Crystal & Symmetry & Case & Theory & Result \\
\hline
BaAg4As2 & #166 & - & PBEsol & minimum optical phonon frequency ω_min at the Γ point (imaginary modes negative) 49.30 cm^-1 \\
ScMnAsO & #129 & +1% biaxial strain in the (001) plane, other dimensions held & PBEsol & minimum optical phonon frequency ω_min at the Γ point (imaginary modes negative) 69.89 cm^-1 \\
Be4Te3Se & Amm2 & +2% biaxial strain in the (010) plane & PBEsol & minimum optical phonon frequency ω_min at the Γ point (imaginary modes negative) 26.95 cm^-1 \\
TlGa2AlAs4 & I-42m & - & HSE06 & minimum optical phonon frequency ω_min at the Γ point (imaginary modes negative) 59.33 cm^-1 \\
La2PdIrIn4 & Amm2 & - & r2SCAN & minimum optical phonon frequency ω_min at the Γ point (imaginary modes negative) 64.01 cm^-1 \\
TiFe2Co2Au & Imm2 & +1% biaxial strain in the (001) plane & EAM (force field) & minimum optical phonon frequency ω_min at the Γ point (imaginary modes negative) 72.89 cm^-1 \\
Mo2RuCu & #65 & - & PBEsol & minimum optical phonon frequency ω_min at the Γ point (imaginary modes negative) 69.61 cm^-1; λ_ep 0.544; electron MFP at room temperature 5.797 nm \\
ReRh2 & #63 & at 7.5 GPa & PBEsol & minimum optical phonon frequency ω_min at the Γ point (imaginary modes negative) 108.7 cm^-1 \\